{"compound": "AuTa", "space_group": "Cmme", "method": "LAK", "density of states within about 0.2 eV of the Fermi level [states/eV per atom]": 0.695, "mean Fermi velocity [10⁵ m/s]": 4.979}
{"compound": "Mn2B", "space_group": "I4/mcm", "system": "+2% biaxial strain in the (100) plane", "method": "DFT-r2SCAN", "density of states within about 0.2 eV of the Fermi level [states/eV per atom]": 0.847, "energy relative to the unstrained cell [meV/atom]": 12.73, "mean in-plane stress, positive in tension [GPa]": 11.54}
{"compound": "YRhNi", "space_group": "Imma", "method": "AM05", "density of states within about 0.2 eV of the Fermi level [states/eV per atom]": 0.906}
{"compound": "BePb₂S₃", "space_group": "Immm", "method": "rVV10+SOC", "density of states within about 0.2 eV of the Fermi level [states/eV per atom]": 0.142}
{"compound": "NiAs-type ScTe", "system": "(11-20)-plane biaxial strain: -1%", "method": "DFT-r2SCAN", "density of states within about 0.2 eV of the Fermi level [states/eV per atom]": 0.768, "energy relative to the unstrained cell [meV/atom]": 2.023, "mean in-plane stress, positive in tension [GPa]": -1.187}
{"compound": "RuCr₄", "space_group": "I4/m", "system": "(001)-plane biaxial strain: +1%", "method": "DFT-PBEsol", "density of states within about 0.2 eV of the Fermi level [states/eV per atom]": 1.156, "energy relative to the unstrained cell [meV/atom]": 3.692, "mean in-plane stress, positive in tension [GPa]": 5.018}
{"compound": "AuCu3", "space_group": "P63/mmc", "system": "on the lattice of PdCu3", "method": "DFT (LDA)", "density of states within about 0.2 eV of the Fermi level [states/eV per atom]": 0.305}
{"compound": "Al₃Fe₂Ca", "space_group": "P4/mmm", "system": "with the lattice vectors of CaRu₂Al₃", "method": "r²SCAN+rVV10", "density of states within about 0.2 eV of the Fermi level [states/eV per atom]": 0.520, "spin polarisation near the Fermi level [%]": -32.04, "largest spin moment on one atom [μB]": 2.386}
{"compound": "1T-HfTe₂", "method": "HSE06+D3(BJ)", "density of states within about 0.2 eV of the Fermi level [states/eV per atom]": 0.173, "mean Fermi velocity [10⁵ m/s]": 4.543}
{"compound": "Y2ZnIn", "space_group": "Amm2", "method": "DFT-r2SCAN", "density of states within about 0.2 eV of the Fermi level [states/eV per atom]": 0.863, "mean Fermi velocity [10⁵ m/s]": 3.153, "Drude plasma energy (mean over directions) [eV]": 3.289, "resistivity times mean free path, ρλ (mean over directions) [10⁻¹⁶ Ω m²]": 19.28}
{"compound": "MoNb3C2N2", "space_group": "P3m1", "method": "DFT-r2SCAN", "density of states within about 0.2 eV of the Fermi level [states/eV per atom]": 0.276}
{"compound": "TiTe₂", "space_group": "P6₃mc", "method": "DFT-r2SCAN", "density of states within about 0.2 eV of the Fermi level [states/eV per atom]": 0.435}
{"compound": "CuRu", "space_group": "P4/mmm", "system": "with the lattice vectors of RuIr", "method": "WC", "density of states within about 0.2 eV of the Fermi level [states/eV per atom]": 1.625, "mean Fermi velocity [10⁵ m/s]": 3.167, "largest spin moment on one atom [μB]": 0.000}
{"compound": "MnTiTe₄", "space_group": "P-3m1", "system": "+2.25% shear deformation between [11-20] and [0001]", "method": "DFT-HSE06", "density of states within about 0.2 eV of the Fermi level [states/eV per atom]": 0.377, "spin polarisation near the Fermi level [%]": 69.60, "largest spin moment on one atom [μB]": 3.985}
{"compound": "Ir₃Ru", "space_group": "Pmmm", "method": "DFT (LDA)", "density of states within about 0.2 eV of the Fermi level [states/eV per atom]": 0.911}
{"compound": "V₂TaZrGe₂", "space_group": "P4mm", "method": "DFT-PBEsol", "density of states within about 0.2 eV of the Fermi level [states/eV per atom]": 0.428, "shear modulus (Hill average) [GPa]": 66.32, "Young's modulus (Hill average) [GPa]": 177.6, "elastic constant C11 [GPa]": 229.9, "elastic constant C12 [GPa]": 208.3, "elastic constant C13 [GPa]": 106.2}
{"compound": "LaY5Al4", "space_group": "P4/mmm", "method": "HISS", "density of states within about 0.2 eV of the Fermi level [states/eV per atom]": 0.476}
{"compound": "hexagonal WC", "system": "(11-20)-plane biaxial strain: +3%", "method": "DFT-HSE06", "density of states within about 0.2 eV of the Fermi level [states/eV per atom]": 0.085, "energy relative to the unstrained cell [meV/atom]": 54.17, "mean in-plane stress, positive in tension [GPa]": 26.90}
{"compound": "Zn₄ScCa", "space_group": "F-43m", "system": "with the lattice vectors of CaYZn₄", "method": "AM05", "density of states within about 0.2 eV of the Fermi level [states/eV per atom]": 0.531}
{"compound": "AgPd₂As", "space_group": "Fm-3m", "method": "r²SCAN+rVV10", "density of states within about 0.2 eV of the Fermi level [states/eV per atom]": 0.382, "mean Fermi velocity [10⁵ m/s]": 7.119}
{"compound": "PtCoSe₄", "space_group": "P2/m", "method": "DFT-PBEsol", "density of states within about 0.2 eV of the Fermi level [states/eV per atom]": 0.345}
{"compound": "Cu₅AgAl₂", "space_group": "P4/mmm", "method": "HISS+SOC", "density of states within about 0.2 eV of the Fermi level [states/eV per atom]": 0.221}
{"compound": "Al₅Ti₃", "space_group": "Pmm2", "system": "with the lattice vectors of Cu₃Al₅", "method": "MS-B86bl", "density of states within about 0.2 eV of the Fermi level [states/eV per atom]": 0.821}
{"compound": "Ni₂Pt₃Ba", "space_group": "P6/mmm", "method": "DFT-HSE06", "density of states within about 0.2 eV of the Fermi level [states/eV per atom]": 0.617}